Calculated properties

| formula | symmetry | case | functional | isotropic ¹³C hyperfine coupling constant [MHz] | b(¹³C) (where A∥ = a + 2b) [MHz] | spin density integrated over the atom's Voronoi cell [electrons] |
|---|---|---|---|---|---|---|
| 4H-SiC | P6$_{3}$mc, No. 186 | Mg–P complex ($\mathrm{Mg_{Si}}$–$\mathrm{P_{C}}$), 4H polytype, charge 0, spin 1/2, on the quasi-cubic site of C and the quasi-cubic site of Si, about Cs symmetry, nucleus: C with 3 Si at 1.85 to 1.88 Å and 1 Mg at 2.13 Å, with the most spin | DD-PBE0 on HSE06 geometries | 41.5 | 47.5 | 0.496 |
| C | Fd-3m | B on C's site next to O on C's site, charge -2, spin 1/2, about C1 symmetry, nucleus: C with 4 C at 1.53 to 1.55 Å, 2.33 Å from the atom with the most spin, the higher in isotropic coupling's size of 2 such | DD-PBE0 on HSE06 geometries | 44.9 | 3.61 | 0.034 |